DFT results

At the HSEsol level, monoclinic Pb5S4Te [C2/m] shows a computed bandgap energy of 0.72 eV.